First-principles data

* HfTiN2 (R3m): DFT-r2SCAN phonon-limited in-plane resistivity ρ_ab at room temperature 27.05 μΩ-cm, c-axis ρ_e-ph at room temperature 31.95 μΩ-cm, λ_ep 0.554, electronic mean free path ℓ at room temperature 4.963 nm